compound  space group  functional  result
TlGaS2  I4/mcm  HSE06  formation energy from the elements -0.7 eV/atom
MoV3Ta2  R-3m  r²SCAN  N(E) within ~0.2 eV of EF 0.477 states/eV per atom; free-carrier plasma energy averaged over all directions 3.283 eV; free-carrier plasma energy in the ab plane 3.050 eV; free-carrier plasma energy in the c direction 3.706 eV; ⟨ρλ⟩ (orientational average) 24.18 10⁻¹⁶ Ω m²; ab-plane ρ × λ 26.58 10⁻¹⁶ Ω m²